First-principles data

optPBE-vdW gives monoclinic Ag4HgGe2O7 in Cc (remark: doubtful: it includes the strain energy of another functional's geometry) a ΔE_f of -0.9 eV/atom.

r2SCAN+rVV10 gives LuCu4 in I4/m a ΔE_f of -0.1 eV/atom.

PBEsol+D3(BJ) predicts that monoclinic C13H10P4O5 in C2 (remark: doubtful: it includes the strain energy of another functional's geometry) has a ΔE_f of -0.2 eV/atom.

TM gives orthorhombic Ag2HgSnS2Se2 in Amm2 (remark: doubtful: the cells may differ in a second way, such as a distortion that only some of them made, so their differences needn't come from the stated change) a ΔE_f of -0.2 eV/atom.

MACE-MPA-0 (machine-learned potential) gives PbSbAsO6 in P312 a ΔE_f of -1.5 eV/atom.

PBEsol gives orthorhombic Cu2ZnPbS2Se2 in Fmm2 a ΔE_f of -0.3 eV/atom.

r2SCAN predicts that tetragonal Au2CuSb in P4/mmm has a ΔE_f of 0.1 eV/atom.

PET-OMat-S (machine-learned potential) gives rhombohedral Nb2W5 in R-3m a ΔE_f of 0.0 eV/atom.